DFT results

the reaction RhCp(CO)2* + H* → Rh(CO)2* + CpH* on Al/Rh-terminated RhAl(110) was studied in optB88-vdW//rev-vdW-DF2 (remark: this method puts whole depositions too far uphill), where its reaction energy (each species adsorbed separately) equals -0.42 eV.
Within r²SCAN+rVV10, the reaction SiCl2(g) → SiCl2* (addition to dangling bonds; the Si atom bridges the two sites) at the two atoms of one dimer (bare Ge and bare Ge) on hydrogen-passivated (2×1) reconstruction of the silicon (001) surface, outside the reaction site (2.36 nm² slab cell) (remark: not checked against measurements; one of the step's bonds has already formed) is found to have an adsorption energy before reaction (negative if bound) of -1.37 eV.
Within PBE0-D3(BJ)/SMD//B3LYP-D4, HCl-induced Ge-Ge bond breaking in Ge(GeH<sub>3</sub>)(OH)<sub>2</sub>-GeH<sub>3</sub> (a germanium cluster model) in water (direct reaction with 1 molar preassociated etchant, no adduct formed, 3 added explicit waters, not the lowest path identified) (remark: this method missed its lab check; ωB97M-V's barriers for Ge and SiGe are far above those from measured etch rates) is found to have a Gibbs energy barrier at 25 °C (largest rise from the reactants or any minimum reached first) of 127.5 kJ/mol.
Within rev-vdW-DF2, the dissociation of adsorbed NH<sub>2</sub>N into adsorbed NHN and H on Mo(111) (remark: not checked against measurements) is found to have a reaction energy (each species adsorbed separately) of -0.33 eV.
An O atom (neighbours Ga at 1.79 Å (which has 3 O), Zn at 1.90 Å (4 O), In at 2.08 Å (6 O); 3.0 Å from the defect) at an O vacancy (charge +1; the missing O was bonded to 1 In, 1 Ga and 2 Zn; nearest metals Ga at 1.8 Å, In at 2.3 Å, Zn at 2.3 Å, Zn at 2.5 Å and Zn at 3.4 Å) in In-Ga-Zn oxide (amorphous, 4:1:1 metal atomic ratio) was studied in r2SCAN (remark: a learned potential made the glass; it may ionize in a larger cell; this form is never the stable one in HSE06), where its net s spin on the atom (in its PAW sphere) equals 0.006 electrons and its net p spin on the atom (in its PAW sphere) equals 0.042 electrons.
Within HISS, Si-site Sb in β-Si<sub>3</sub>N<sub>4</sub> (μ<sub>tot</sub>(q = 0) = 1 μB, μ<sub>tot</sub>(q = -1) = 0 μB, q = -1 in a metastable atomic configuration) (remark: one charge is never the lowest (negative U); this method missed its lab check) is found to have a transition level above valence band (0/-1) of 4.28 eV and a transition level below conduction band (0/-1) of 2.34 eV.
A surface Si atom (bonded to 3 O, and to O of the adsorbate; 1.2 Å below the adsorbate-free surface's top heavy atom) beside reacted Hf(OMe)4 (split into C3H9HfO3 (on O and Si) and CH3O (on Si)) on dehydrated a-SiO<sub>2</sub> (strained, exposed Si sites, 1.4 free OH nm⁻²) (surface concentration Γ = 0.69 nm⁻²) was studied in r²SCAN on r²SCAN+rVV10 geometries (remark: one small patch, and a learned potential made the glass; the surface is metastable, as it has a lower form; other products may be lower), where its Bader charge of Si (ground state) equals 3.21 e and its Bader charge of Si (with the core hole, counting its charge) equals 3.46 e.
gaseous PtOF2 (name: difluorooxoplatinum) was studied in ωB97X-D3(BJ), where its zero-point energy equals 0.168 eV.
A Zn atom (bonded to 4 O; 3.83 Å from the defect) at interstitial H (charge +1; as a hydroxyl; nearest metals Zn at 2.4 Å, Zn at 2.5 Å, In at 2.6 Å, Ga at 2.9 Å and In at 3.0 Å) in amorphous InGaZnO4 (cooled at 3 K/ps) was studied in HSE06 on r²SCAN geometries (remark: such values missed their lab check; a learned potential made the glass; includes a lasting rearrangement of the glass), where its quadrupole coupling C_Q of ⁶⁷Zn equals -26.0 MHz.
Within HSE06 on r²SCAN geometries, a Zn atom (bonded to 4 O; 3.31 Å from the defect) at an O vacancy (charge 0; the missing O was bonded to 2 In and 2 Zn; nearest metals In at 1.4 Å, Zn at 2.1 Å, In at 2.7 Å, Zn at 3.2 Å and Zn at 3.3 Å) in amorphous In-Zn oxide (In:Zn = 1:3) (remark: such values missed their lab check; a learned potential made the glass; includes a lasting rearrangement of the glass; the sign means little, as η is near 1) is found to have a quadrupole coupling C_Q of ⁶⁷Zn of -16.6 MHz.
Within B2GP-PLYP-D3(BJ)//ωB97X-D3(BJ), the gas-phase dissociative ionization e⁻ + ZrCp(OH) → Zr(OH)⁺ + Cp + 2 e⁻ (remark: not checked against measurements) is found to have a thermochemical threshold energy at 0 K of 10.88 eV.
a single gas-phase pair of neutral Ar and Tl atoms (sign convention: + for a positive Tl end, state: lowest found) was studied in scalar-relativistic r²SCAN, where its dipole moment (1.3 Å apart) equals -3.82 D, its dipole moment (1.4 Å apart) equals -4.24 D, its dipole moment (1.5 Å apart) equals -4.45 D, its dipole moment (1.6 Å apart) equals -4.47 D, its dipole moment (1.8 Å apart) equals -4.10 D and its dipole moment (2 Å apart) equals -3.45 D.
Within r²SCAN+rVV10//rev-vdW-DF2, the reaction NiCp2(g) + 3 SiH2Cl2(g) → NiSi(s) + 2 SiCl2(g) + 5 C2H2(g) + 2 H2(g) + 2 HCl(g) (remark: this method missed its lab check, putting depositions too far uphill) is found to have an electronic reaction energy of 14.50 eV, a reaction free energy with each gas at 1 bar (200 °C) of 8.82 eV, a reaction free energy with each gas at 1 bar (300 °C) of 7.76 eV and a reaction free energy with each gas at 1 bar (400 °C) of 6.70 eV.
Within LAK on r²SCAN geometries, a Zn atom (bonded to 4 O; to 5 O without the defect; 2.58 Å from the defect) at an O vacancy holding one H (charge -1; as H on metal; the missing O was bonded to 2 Ga and 2 Zn; nearest metals Ga at 1.3 Å, Zn at 1.8 Å, Zn at 2.0 Å, Zn at 3.1 Å and Ga at 3.6 Å) in amorphous In-Ga-Zn oxide (In:Ga:Zn = 1:3:6) (remark: such values missed their lab check; a learned potential made the glass; metals trap two of the electrons, and in HSE06 such forms are almost never as stable as charge +1; includes a lasting rearrangement of the glass) is found to have a quadrupole coupling C_Q of ⁶⁷Zn of 30.2 MHz.
Within PW6B95-D3(BJ)//ωB97X-D3(BJ), the reactant complex of the gas-phase reaction HfCpCl3 + SiH3NHSiH3 → Hf(N(SiH3)2)CpCl2 + HCl (singlet; second reactant: a molecular model of an imide bridge; surface modeled: silicon nitride) (remark: not checked against measurements) is found to have an enthalpy at 298 K relative to the separated reactants of -40.6 kJ/mol.
Within optB88-vdW//rev-vdW-DF2, the dissociation of adsorbed BF<sub>2</sub> into adsorbed BF and F on Rh(211) (remark: the same calculation in rev-vdW-DF2 missed its lab check) is found to have an activation barrier from the adsorbed reactant of 0.84 eV.